Relaxed structures from a DFT study of these cases:
- HfCl4 adsorbed on a full inhibitor layer of diethyl disulfide (bound by Et2S2 → 2 C2H5S*; 2.7 per nm²) on bare Cu(111)
- the reaction [C2H5S]* + HfCl4 → Cl* + [C2H5S]HfCl3 at a full inhibitor layer of diethyl disulfide (bound by Et2S2 → 2 C2H5S*; 2.7 per nm²) on bare Cu(111)
- the reaction HfCl4 → HfCl3* + Cl* at a full inhibitor layer of diethyl disulfide (bound by Et2S2 → 2 C2H5S*; 2.7 per nm²) on bare Cu(111)
- HfCl4 adsorbed on a full inhibitor layer of diethyl disulfide (bound by Et2S2 → 2 C2H5S*; 2.7 per nm²), less one molecule per cell, on bare Cu(111)
- the reaction HfCl4 → HfCl3* + Cl* at a full inhibitor layer of diethyl disulfide (bound by Et2S2 → 2 C2H5S*; 2.7 per nm²), less one molecule per cell, on bare Cu(111)

They can include metastable forms and reference structures, such as a clean host or a free molecule. Learned potentials proposed many of the starting structures, and made any amorphous part.

A slab (C12Cl4Cu108H30HfS6), relaxed in r2SCAN+rVV10 with the first 54 atoms held:
161
Lattice="13.0813 0 0 -6.5407 11.3288 0 0 0 25" pbc="T T F"
Cu 2.907 0 6
Cu 7.267 0 6
Cu 11.628 0 6
Cu 0.727 1.259 6
Cu 5.087 1.259 6
Cu 9.448 1.259 6
Cu -1.454 2.518 6
Cu 2.907 2.518 6
Cu 7.267 2.518 6
Cu 0.727 3.776 6
Cu 5.087 3.776 6
Cu 9.448 3.776 6
Cu -1.454 5.035 6
Cu 2.907 5.035 6
Cu 7.267 5.035 6
Cu -3.634 6.294 6
Cu 0.727 6.294 6
Cu 5.087 6.294 6
Cu -1.454 7.553 6
Cu 2.907 7.553 6
Cu 7.267 7.553 6
Cu -3.634 8.811 6
Cu 0.727 8.811 6
Cu 5.087 8.811 6
Cu -5.814 10.07 6
Cu -1.453 10.07 6
Cu 2.907 10.07 6
Cu 1.454 0 8.056
Cu 5.814 0 8.056
Cu 10.174 0 8.056
Cu -0.727 1.259 8.056
Cu 3.634 1.259 8.056
Cu 7.994 1.259 8.056
Cu 1.454 2.518 8.056
Cu 5.814 2.518 8.056
Cu 10.174 2.518 8.056
Cu -0.727 3.776 8.056
Cu 3.634 3.776 8.056
Cu 7.994 3.776 8.056
Cu -2.907 5.035 8.056
Cu 1.454 5.035 8.056
Cu 5.814 5.035 8.056
Cu -0.727 6.294 8.056
Cu 3.634 6.294 8.056
Cu 7.994 6.294 8.056
Cu -2.907 7.553 8.056
Cu 1.454 7.553 8.056
Cu 5.814 7.553 8.056
Cu -5.087 8.811 8.056
Cu -0.727 8.811 8.056
Cu 3.634 8.811 8.056
Cu -2.907 10.07 8.056
Cu 1.454 10.07 8.056
Cu 5.814 10.07 8.056
Cu 6.529 1.236 10.092
Cu 2.162 1.256 10.083
Cu 10.888 1.253 10.094
Cu 4.362 2.494 10.11
Cu 8.717 2.485 10.097
Cu 2.172 3.775 10.089
Cu 6.54 3.769 10.093
Cu 10.903 3.751 10.084
Cu 0.005 5.014 10.095
Cu 4.341 5.033 10.119
Cu 8.7 5.035 10.105
Cu -2.187 6.293 10.085
Cu 2.179 6.271 10.087
Cu 6.531 6.27 10.09
Cu -0.022 7.539 10.097
Cu 4.374 7.533 10.127
Cu 8.719 7.544 10.102
Cu -2.189 8.794 10.093
Cu 2.19 8.821 10.081
Cu 6.508 8.808 10.137
Cu -4.368 10.044 10.112
Cu 4.349 10.05 10.09
Cu 0.001 10.073 10.091
Cu -2.176 11.32 10.091
Cu 6.538 11.32 10.072
Cu -0.015 2.514 10.161
Cu 2.181 11.324 10.19
Cu 5.098 11.317 12.03
Cu 2.91 0.006 12.074
Cu 0.743 1.232 12.139
Cu 2.898 2.501 12.096
Cu 7.268 2.493 12.081
Cu 5.082 3.741 12.088
Cu 9.437 3.779 12.067
Cu -1.458 5.012 12.069
Cu 9.446 6.249 12.122
Cu 0.713 6.304 12.098
Cu 2.878 7.523 12.062
Cu 7.257 7.543 12.085
Cu 0.74 8.798 12.071
Cu -1.461 10.045 12.084
Cu 7.251 10.044 12.143
Cu 5.049 1.272 12.215
Cu 9.449 1.283 12.242
Cu -1.451 2.517 12.209
Cu 0.711 3.744 12.205
Cu 2.928 5.024 12.2
Cu 7.305 5.001 12.204
Cu 5.075 6.298 12.191
Cu -1.402 7.535 12.184
Cu 5.059 8.781 12.236
Cu -3.653 8.851 12.186
Cu 2.916 10.073 12.207
Cu 0.742 11.302 12.215
S -2.785 7.75 13.94
S 6.093 0.486 14.05
S 1.717 4.55 14.041
S 6.086 5.493 14.033
S 10.663 1.835 14.175
S 3.977 9.53 14.2
H 2.072 8.08 14.289
Cl -6.068 11.192 14.341
H -1.7 4.815 14.374
H 7.482 7.45 14.468
H 6.836 2.744 14.575
H 3.276 2.768 14.609
H 9.19 3.661 14.674
H -1.13 9.163 14.992
H -3.218 10.532 15.03
C 6.903 1.784 15.096
H 1.615 2.406 15.129
C 2.387 3.175 15.102
C 6.808 6.844 15.08
C 2.689 8.518 15.083
H 7.948 1.487 15.175
C 10.084 3.284 15.181
C -1.947 4.357 15.339
C -2.069 8.736 15.346
H 3.824 6.716 15.411
H 5.971 7.471 15.383
H 2.082 9.248 15.62
H -1.03 3.966 15.774
C -3.029 9.802 15.82
H 8.386 5.651 15.94
Hf 5.045 11.307 15.942
H -2.335 5.152 15.984
C 3.251 7.447 15.985
H 9.786 2.86 16.142
H -1.855 7.995 16.118
H -3.986 9.377 16.13
C 7.537 6.254 16.266
H 5.181 2.122 16.358
C 6.234 1.849 16.452
C 2.7 3.697 16.488
H 3.51 4.428 16.462
H 2.417 6.916 16.452
H -2.595 10.333 16.672
H 3.879 7.865 16.772
H 1.821 4.162 16.936
H 6.872 5.626 16.864
H 7.908 7.06 16.905
Cl 9.472 0.065 16.999
H 6.302 0.89 16.966
Cl -0.477 1.744 17.128
H 6.729 2.602 17.071
H 3 2.866 17.133
Cl 5.996 9.571 17.226

A slab (C12Cu108H30S6), relaxed in r2SCAN+rVV10 with the first 54 atoms held:
156
Lattice="13.0813 0 0 -6.5407 11.3288 0 0 0 25" pbc="T T F"
Cu 2.907 0 6
Cu 7.267 0 6
Cu 11.628 0 6
Cu 0.727 1.259 6
Cu 5.087 1.259 6
Cu 9.448 1.259 6
Cu -1.454 2.518 6
Cu 2.907 2.518 6
Cu 7.267 2.518 6
Cu 0.727 3.776 6
Cu 5.087 3.776 6
Cu 9.448 3.776 6
Cu -1.454 5.035 6
Cu 2.907 5.035 6
Cu 7.267 5.035 6
Cu -3.634 6.294 6
Cu 0.727 6.294 6
Cu 5.087 6.294 6
Cu -1.454 7.553 6
Cu 2.907 7.553 6
Cu 7.267 7.553 6
Cu -3.634 8.811 6
Cu 0.727 8.811 6
Cu 5.087 8.811 6
Cu -5.814 10.07 6
Cu -1.453 10.07 6
Cu 2.907 10.07 6
Cu 1.454 0 8.056
Cu 5.814 0 8.056
Cu 10.174 0 8.056
Cu -0.727 1.259 8.056
Cu 3.634 1.259 8.056
Cu 7.994 1.259 8.056
Cu 1.454 2.518 8.056
Cu 5.814 2.518 8.056
Cu 10.174 2.518 8.056
Cu -0.727 3.776 8.056
Cu 3.634 3.776 8.056
Cu 7.994 3.776 8.056
Cu -2.907 5.035 8.056
Cu 1.454 5.035 8.056
Cu 5.814 5.035 8.056
Cu -0.727 6.294 8.056
Cu 3.634 6.294 8.056
Cu 7.994 6.294 8.056
Cu -2.907 7.553 8.056
Cu 1.454 7.553 8.056
Cu 5.814 7.553 8.056
Cu -5.087 8.811 8.056
Cu -0.727 8.811 8.056
Cu 3.634 8.811 8.056
Cu -2.907 10.07 8.056
Cu 1.454 10.07 8.056
Cu 5.814 10.07 8.056
Cu 6.526 1.236 10.094
Cu 10.888 1.249 10.109
Cu 2.169 1.253 10.072
Cu -0.017 2.521 10.148
Cu 4.361 2.496 10.116
Cu 8.713 2.489 10.09
Cu 2.173 3.776 10.088
Cu 6.534 3.775 10.095
Cu 10.903 3.751 10.086
Cu 0.007 5.017 10.09
Cu 4.339 5.035 10.122
Cu 8.7 5.023 10.119
Cu -2.184 6.295 10.096
Cu 2.19 6.293 10.128
Cu 6.532 6.272 10.093
Cu -0.016 7.54 10.114
Cu 4.356 7.529 10.133
Cu 8.725 7.539 10.097
Cu -2.191 8.792 10.097
Cu 2.19 8.807 10.088
Cu 6.532 8.798 10.08
Cu -4.354 10.042 10.102
Cu 0.005 10.067 10.097
Cu 4.334 10.064 10.098
Cu -2.182 11.322 10.104
Cu 6.53 11.321 10.073
Cu 2.172 11.324 10.189
Cu 0.737 1.215 12.114
Cu 2.885 2.476 12.092
Cu 7.253 2.506 12.067
Cu 5.067 3.738 12.102
Cu 9.444 3.767 12.091
Cu -1.464 5.019 12.068
Cu 9.435 6.249 12.126
Cu 0.696 6.293 12.11
Cu 7.261 7.565 12.075
Cu 0.729 8.8 12.086
Cu 5.132 8.822 12.108
Cu -1.474 10.047 12.085
Cu 7.262 10.067 12.116
Cu -3.666 11.323 12.106
Cu 5.123 11.305 12.093
Cu 5.034 1.274 12.229
Cu 9.423 1.27 12.23
Cu -1.431 2.512 12.218
Cu 0.71 3.737 12.194
Cu 2.928 5.002 12.194
Cu 7.301 5.008 12.221
Cu 5.09 6.305 12.185
Cu -1.408 7.549 12.212
Cu 2.892 7.522 12.188
Cu -3.666 8.837 12.193
Cu 2.908 10.088 12.213
Cu 0.711 11.309 12.21
S 1.623 4.698 14.013
S 6.018 5.425 14.042
S -2.811 7.727 13.969
S 3.135 8.788 14.034
S 6.065 0.464 14.064
S 10.586 1.865 14.094
H 7.256 2.549 14.466
H 9.292 3.907 14.47
H 7.195 7.508 14.495
H 0.812 8.287 14.54
H 2.983 2.79 14.636
H -1.395 4.638 14.64
H -3.551 10.58 14.717
C 6.923 1.726 15.107
C 2.188 3.341 15.149
C 10.013 3.336 15.068
C 6.621 6.812 15.116
C 1.629 8.739 15.115
H -1.433 9.326 15.14
H 1.335 2.671 15.276
H 1.366 9.777 15.326
C -2.399 8.876 15.371
H 7.811 1.228 15.501
C -1.908 4.203 15.503
H 5.723 7.328 15.461
C -3.462 9.928 15.593
H 5.151 2.752 15.762
H -4.44 9.48 15.78
H 9.48 2.92 15.926
H 8.351 5.774 15.871
H -1.175 3.628 16.072
H -2.266 5.028 16.127
H 2.182 6.915 16.116
C 6.005 2.232 16.197
H -2.289 8.22 16.237
H 3.503 4.605 16.302
C 7.462 6.278 16.255
C 1.921 7.943 16.37
H -3.194 10.553 16.45
C 2.663 3.926 16.462
H 5.637 1.412 16.817
H 6.538 2.94 16.839
H 6.897 5.572 16.866
H 7.788 7.101 16.898
H 2.745 8.385 16.933
H 1.862 4.48 16.956
H 1.036 7.923 17.014
H 2.989 3.126 17.132

A slab (C12Cu108H30S6), relaxed in r2SCAN+rVV10 with the first 54 atoms held:
156
Lattice="13.0813 0 0 -6.5407 11.3288 0 0 0 25" pbc="T T F"
Cu 2.907 0 6
Cu 7.267 0 6
Cu 11.628 0 6
Cu 0.727 1.259 6
Cu 5.087 1.259 6
Cu 9.448 1.259 6
Cu -1.454 2.518 6
Cu 2.907 2.518 6
Cu 7.267 2.518 6
Cu 0.727 3.776 6
Cu 5.087 3.776 6
Cu 9.448 3.776 6
Cu -1.454 5.035 6
Cu 2.907 5.035 6
Cu 7.267 5.035 6
Cu -3.634 6.294 6
Cu 0.727 6.294 6
Cu 5.087 6.294 6
Cu -1.454 7.553 6
Cu 2.907 7.553 6
Cu 7.267 7.553 6
Cu -3.634 8.811 6
Cu 0.727 8.811 6
Cu 5.087 8.811 6
Cu -5.814 10.07 6
Cu -1.453 10.07 6
Cu 2.907 10.07 6
Cu 1.454 0 8.056
Cu 5.814 0 8.056
Cu 10.174 0 8.056
Cu -0.727 1.259 8.056
Cu 3.634 1.259 8.056
Cu 7.994 1.259 8.056
Cu 1.454 2.518 8.056
Cu 5.814 2.518 8.056
Cu 10.174 2.518 8.056
Cu -0.727 3.776 8.056
Cu 3.634 3.776 8.056
Cu 7.994 3.776 8.056
Cu -2.907 5.035 8.056
Cu 1.454 5.035 8.056
Cu 5.814 5.035 8.056
Cu -0.727 6.294 8.056
Cu 3.634 6.294 8.056
Cu 7.994 6.294 8.056
Cu -2.907 7.553 8.056
Cu 1.454 7.553 8.056
Cu 5.814 7.553 8.056
Cu -5.087 8.811 8.056
Cu -0.727 8.811 8.056
Cu 3.634 8.811 8.056
Cu -2.907 10.07 8.056
Cu 1.454 10.07 8.056
Cu 5.814 10.07 8.056
Cu 0 0.004 10.107
Cu 4.362 -0.001 10.104
Cu 6.526 1.241 10.09
Cu 2.177 1.257 10.093
Cu 10.885 1.26 10.12
Cu -0.009 2.496 10.124
Cu 8.714 2.503 10.082
Cu 2.187 3.746 10.09
Cu 6.53 3.774 10.1
Cu 10.89 3.762 10.088
Cu -0.004 5.016 10.078
Cu 4.357 5.012 10.094
Cu -2.199 6.28 10.102
Cu 2.183 6.3 10.097
Cu 6.543 6.271 10.091
Cu -0.025 7.537 10.108
Cu 4.345 7.538 10.105
Cu 8.717 7.523 10.09
Cu -2.182 8.789 10.101
Cu 2.183 8.8 10.092
Cu 6.525 8.801 10.069
Cu -4.371 10.056 10.076
Cu -0.003 10.053 10.083
Cu 4.332 10.059 10.102
Cu 4.358 2.507 10.189
Cu 8.71 5.021 10.186
Cu 2.164 11.309 10.167
Cu 7.254 2.509 12.048
Cu 0.74 3.811 12.108
Cu -1.423 5.021 12.084
Cu 2.896 5.029 12.088
Cu 0.731 6.263 12.1
Cu 5.088 6.303 12.092
Cu 7.255 7.565 12.093
Cu -3.666 8.815 12.088
Cu 0.734 8.768 12.083
Cu 5.119 8.801 12.107
Cu -1.475 10.013 12.116
Cu 7.255 10.035 12.115
Cu -3.651 11.282 12.081
Cu 5.085 11.295 12.097
Cu 0.706 1.191 12.193
Cu 9.372 1.205 12.178
Cu 5.065 1.268 12.216
Cu -1.378 2.541 12.175
Cu 2.905 2.505 12.223
Cu 9.456 3.746 12.167
Cu 5.051 3.791 12.217
Cu 7.273 5.063 12.234
Cu 9.426 6.294 12.221
Cu 2.904 7.494 12.208
Cu -1.422 7.552 12.206
Cu 2.888 10.059 12.227
Cu 0.681 11.282 12.168
S 10.255 2.397 13.895
S 5.869 0.144 14.008
S 1.635 2.048 14.044
S 6.162 4.384 14.084
S -2.419 6.76 14.06
S 2.925 8.747 14.082
H 5.281 6.619 14.507
H -3.316 8.973 14.495
H 0.568 9.042 14.646
H 3.122 0.235 14.673
H 7.357 1.906 14.711
H 3.285 5.083 14.664
H 7.831 7.395 14.786
H 1.138 7.397 14.969
C 2.209 0.644 15.114
C 5.316 5.691 15.089
C -3.226 8.063 15.099
C 1.384 8.455 15.077
H -5.115 11.214 15.072
H 7.923 0.319 15.246
C 7.05 0.971 15.179
H 8.716 3.599 15.3
H 10.318 4.348 15.281
C 9.787 3.401 15.382
C 3.934 5.264 15.528
C 8.511 7.604 15.619
H 5.977 5.858 15.942
H -2.519 8.267 15.907
H 3.967 4.346 16.117
H 3.476 6.053 16.132
H 8.606 6.693 16.214
H 8.057 8.382 16.24
H 5.56 1.918 16.405
C 2.455 1.136 16.524
C 6.388 1.216 16.516
H 3.223 1.909 16.536
C 1.625 8.831 16.526
C 10.155 2.655 16.647
H 1.89 9.885 16.624
H 9.63 1.701 16.714
H 11.227 2.455 16.684
H 6.003 0.291 16.949
H 1.545 1.553 16.959
H 2.435 8.241 16.958
H 0.719 8.649 17.112
H 2.793 0.309 17.157
H 7.11 1.649 17.215
H 9.888 3.257 17.52

A slab (C12Cu108H30S6), relaxed in r2SCAN+rVV10 with the first 54 atoms held:
156
Lattice="13.0813 0 0 -6.5407 11.3288 0 0 0 25" pbc="T T F"
Cu 2.907 0 6
Cu 7.267 0 6
Cu 11.628 0 6
Cu 0.727 1.259 6
Cu 5.087 1.259 6
Cu 9.448 1.259 6
Cu -1.454 2.518 6
Cu 2.907 2.518 6
Cu 7.267 2.518 6
Cu 0.727 3.776 6
Cu 5.087 3.776 6
Cu 9.448 3.776 6
Cu -1.454 5.035 6
Cu 2.907 5.035 6
Cu 7.267 5.035 6
Cu -3.634 6.294 6
Cu 0.727 6.294 6
Cu 5.087 6.294 6
Cu -1.454 7.553 6
Cu 2.907 7.553 6
Cu 7.267 7.553 6
Cu -3.634 8.811 6
Cu 0.727 8.811 6
Cu 5.087 8.811 6
Cu -5.814 10.07 6
Cu -1.453 10.07 6
Cu 2.907 10.07 6
Cu 1.454 0 8.056
Cu 5.814 0 8.056
Cu 10.174 0 8.056
Cu -0.727 1.259 8.056
Cu 3.634 1.259 8.056
Cu 7.994 1.259 8.056
Cu 1.454 2.518 8.056
Cu 5.814 2.518 8.056
Cu 10.174 2.518 8.056
Cu -0.727 3.776 8.056
Cu 3.634 3.776 8.056
Cu 7.994 3.776 8.056
Cu -2.907 5.035 8.056
Cu 1.454 5.035 8.056
Cu 5.814 5.035 8.056
Cu -0.727 6.294 8.056
Cu 3.634 6.294 8.056
Cu 7.994 6.294 8.056
Cu -2.907 7.553 8.056
Cu 1.454 7.553 8.056
Cu 5.814 7.553 8.056
Cu -5.087 8.811 8.056
Cu -0.727 8.811 8.056
Cu 3.634 8.811 8.056
Cu -2.907 10.07 8.056
Cu 1.454 10.07 8.056
Cu 5.814 10.07 8.056
Cu 0.002 0 10.108
Cu 2.171 1.25 10.085
Cu 6.535 1.243 10.086
Cu 10.891 1.241 10.102
Cu -0.015 2.49 10.129
Cu 8.715 2.488 10.091
Cu 2.181 3.742 10.1
Cu 10.902 3.744 10.092
Cu 6.522 3.776 10.108
Cu -0.002 5.013 10.075
Cu 4.352 5.019 10.094
Cu 8.719 5.038 10.128
Cu -2.187 6.283 10.102
Cu 2.18 6.298 10.107
Cu 6.524 6.269 10.093
Cu -0.029 7.536 10.113
Cu 8.717 7.515 10.09
Cu -2.173 8.796 10.119
Cu 2.175 8.8 10.083
Cu 6.513 8.791 10.093
Cu -4.362 10.044 10.071
Cu -0.009 10.075 10.115
Cu 4.352 10.056 10.084
Cu -2.188 11.315 10.082
Cu 4.354 2.495 10.162
Cu 4.347 7.539 10.154
Cu 2.179 11.317 10.18
Cu 7.267 2.525 12.074
Cu 0.708 3.791 12.121
Cu 9.444 3.771 12.088
Cu -1.438 4.993 12.08
Cu 2.863 5.014 12.098
Cu 0.696 6.258 12.112
Cu 7.259 7.552 12.091
Cu -3.675 8.795 12.096
Cu 0.7 8.798 12.081
Cu 7.279 10.036 12.107
Cu -3.664 11.281 12.071
Cu 5.112 11.299 12.095
Cu 7.308 0.01 12.202
Cu 0.716 1.199 12.193
Cu 5.092 1.205 12.151
Cu 9.423 1.269 12.223
Cu -1.444 2.509 12.2
Cu 2.918 2.475 12.202
Cu 5.029 3.713 12.181
Cu 7.326 5.046 12.167
Cu 5.066 6.295 12.158
Cu 9.447 6.276 12.218
Cu 2.814 7.49 12.204
Cu -1.434 7.561 12.226
Cu 5.148 8.835 12.181
Cu -1.526 10.041 12.168
Cu 2.923 10.034 12.155
S 5.749 4.994 13.888
S 3.584 8.682 13.946
S 1.681 2.062 14.032
S -0.629 11.24 13.975
S 10.7 1.582 14.05
S -2.492 6.842 14.084
H -3.646 8.952 14.488
H 9.667 3.714 14.611
H 2.979 0.115 14.706
H 7.447 2.364 14.676
H 2.91 5.536 14.737
H 0.682 8.443 14.654
H 4.948 2.009 14.774
H 7.696 7.18 14.763
H -5.922 10.627 14.771
H -0.942 4.08 14.891
H 2.208 10.452 14.871
C -3.449 8.062 15.096
C 2.2 0.711 15.191
C 5.65 1.29 15.202
C 10.286 3.004 15.168
C 2.496 9.467 15.241
C 4.948 5.603 15.449
H 5.031 6.691 15.429
H 3.43 4.058 15.549
C 1.297 8.601 15.547
C 6.967 1.935 15.561
C 3.513 5.145 15.564
C 8.348 7.441 15.602
C -5.519 11.192 15.619
C -1.543 3.662 15.703
H 1.593 7.622 15.927
H -2.782 8.352 15.911
H 0.212 0.476 16.019
H 2.646 1.229 16.043
H 7.656 1.21 15.999
H 9.683 2.577 15.971
H 5.184 0.81 16.065
H 3.147 9.594 16.107
H -0.921 2.949 16.247
H 8.548 6.528 16.168
H 7.81 8.141 16.246
H 6.807 2.746 16.279
H 5.571 5.21 16.254
H 0.666 9.094 16.292
H -1.815 4.481 16.374
H -5.205 10.481 16.39
H 3.08 5.514 16.498

A slab (C12Cl4Cu108H30HfS6), relaxed in r2SCAN+rVV10 with the first 54 atoms held:
161
Lattice="13.0813 0 0 -6.5407 11.3288 0 0 0 25" pbc="T T F"
Cu 2.907 0 6
Cu 7.267 0 6
Cu 11.628 0 6
Cu 0.727 1.259 6
Cu 5.087 1.259 6
Cu 9.448 1.259 6
Cu -1.454 2.518 6
Cu 2.907 2.518 6
Cu 7.267 2.518 6
Cu 0.727 3.776 6
Cu 5.087 3.776 6
Cu 9.448 3.776 6
Cu -1.454 5.035 6
Cu 2.907 5.035 6
Cu 7.267 5.035 6
Cu -3.634 6.294 6
Cu 0.727 6.294 6
Cu 5.087 6.294 6
Cu -1.454 7.553 6
Cu 2.907 7.553 6
Cu 7.267 7.553 6
Cu -3.634 8.811 6
Cu 0.727 8.811 6
Cu 5.087 8.811 6
Cu -5.814 10.07 6
Cu -1.453 10.07 6
Cu 2.907 10.07 6
Cu 1.454 0 8.056
Cu 5.814 0 8.056
Cu 10.174 0 8.056
Cu -0.727 1.259 8.056
Cu 3.634 1.259 8.056
Cu 7.994 1.259 8.056
Cu 1.454 2.518 8.056
Cu 5.814 2.518 8.056
Cu 10.174 2.518 8.056
Cu -0.727 3.776 8.056
Cu 3.634 3.776 8.056
Cu 7.994 3.776 8.056
Cu -2.907 5.035 8.056
Cu 1.454 5.035 8.056
Cu 5.814 5.035 8.056
Cu -0.727 6.294 8.056
Cu 3.634 6.294 8.056
Cu 7.994 6.294 8.056
Cu -2.907 7.553 8.056
Cu 1.454 7.553 8.056
Cu 5.814 7.553 8.056
Cu -5.087 8.811 8.056
Cu -0.727 8.811 8.056
Cu 3.634 8.811 8.056
Cu -2.907 10.07 8.056
Cu 1.454 10.07 8.056
Cu 5.814 10.07 8.056
Cu 2.177 1.245 10.101
Cu 6.528 1.24 10.092
Cu 10.893 1.251 10.089
Cu 8.718 2.481 10.098
Cu 2.18 3.759 10.083
Cu 6.526 3.761 10.094
Cu 10.896 3.751 10.084
Cu 0.001 5.005 10.085
Cu 4.331 5.007 10.121
Cu 8.698 5.034 10.141
Cu -2.197 6.272 10.09
Cu 2.184 6.289 10.108
Cu 6.526 6.26 10.085
Cu -0.026 7.536 10.091
Cu 8.716 7.513 10.082
Cu 4.351 7.552 10.137
Cu -2.175 8.791 10.104
Cu 2.18 8.802 10.085
Cu 6.528 8.811 10.115
Cu 4.34 10.031 10.114
Cu -4.372 10.055 10.084
Cu -0.003 10.078 10.104
Cu -2.19 11.314 10.111
Cu 6.53 11.311 10.097
Cu -0.009 2.487 10.153
Cu 4.353 2.503 10.161
Cu 2.181 11.314 10.174
Cu 7.286 2.51 12.08
Cu 9.445 3.758 12.074
Cu -1.433 4.99 12.078
Cu 0.701 6.286 12.075
Cu 5.077 6.294 12.094
Cu 7.273 7.518 12.071
Cu -3.66 8.761 12.057
Cu 0.716 8.793 12.05
Cu -1.499 9.98 12.142
Cu -3.602 11.29 12.118
Cu 5.052 11.281 12.085
Cu 7.31 0.016 12.189
Cu 0.676 1.224 12.158
Cu 9.445 1.248 12.241
Cu 5.074 1.282 12.166
Cu -1.437 2.531 12.195
Cu 2.875 2.477 12.155
Cu 0.737 3.783 12.153
Cu 5.062 3.778 12.185
Cu 2.87 5.083 12.175
Cu 7.268 5.052 12.224
Cu 9.436 6.258 12.23
Cu -1.435 7.522 12.186
Cu 2.884 7.536 12.194
Cu 5.118 8.795 12.222
Cu 7.268 10.026 12.157
Cu 2.898 10.064 12.236
S -0.745 11.318 13.85
S 2.279 3.725 13.965
S 6.283 4.156 14.041
S -2.316 6.606 14.047
Cl -4.923 11.325 13.997
S 10.57 1.884 14.113
S 2.624 8.723 14.146
H 0.206 8.536 14.342
H -3.349 8.757 14.505
Cl 5.773 8.806 14.539
H 9.479 3.925 14.672
H 4.569 5.758 14.656
Hf 4.227 10.76 14.814
H 0.393 2.505 14.859
H 0.128 4.256 14.944
H 1.222 6.315 14.963
C 0.847 3.457 15.135
H 8.082 6.966 15.139
C -3.074 7.904 15.132
C 1.035 8.46 15.052
C 5.438 5.351 15.179
H 3.775 1.635 15.342
C 9.669 3.024 15.263
H 6.141 6.162 15.362
C 5.73 0.751 15.539
H 6.279 1.69 15.45
H 8.719 2.531 15.469
C 1.07 7.098 15.71
H -2.284 8.228 15.815
H 0.959 9.278 15.766
C 8.811 7.338 15.862
C 4.311 0.957 16.008
H 3.758 0.018 16.052
H 6.29 0.068 16.177
H 0.118 6.904 16.213
H 4.33 3.85 16.259
H -1.717 3.879 16.285
H 1.876 7.034 16.443
Cl 2.478 11.183 16.366
Cl 12.364 0.094 16.459
C 10.455 3.325 16.518
C 5.039 4.652 16.46
H 9.099 6.51 16.514
H 8.33 8.113 16.465
C 1.332 3.444 16.568
H 2.043 2.633 16.73
H 1.809 4.387 16.839
H 4.327 1.394 17.012
H 5.91 4.23 16.967
H 10.721 2.413 17.051
H 4.565 5.369 17.137
H 0.481 3.277 17.234
H 9.843 3.945 17.179
